AM05 run on Ni7Au in Fm-3m finished: energy of formation = 0.08 eV/atom
r²SCAN run on ordered BaAl2Si1.5Sn0.5 in P-4m2 finished: energy of formation = -0.24 eV/atom
HSE06 run on NbLaPb2O6 in I4/m finished: energy of formation = -2.20 eV/atom
r²SCAN run on SrCaSn2TeS3 in Pm finished: energy of formation = -1.29 eV/atom
GGA-PBEsol run on InNaCs2Br6 in Fm-3m finished: energy of formation = -1.54 eV/atom
r2SCAN+D4 run on ordered Mg0.25Zn0.75Se in P-43m (remark: doubtful: it includes the strain energy of another functional's geometry) finished: energy of formation = -0.99 eV/atom
MACE-MPA-0 (machine-learned potential) run on MgHg5Se2Te4 in P3m1 finished: energy of formation = -0.31 eV/atom
OFR2 run on RhAgTl2H6 in P-3m1 finished: energy of formation = 0.06 eV/atom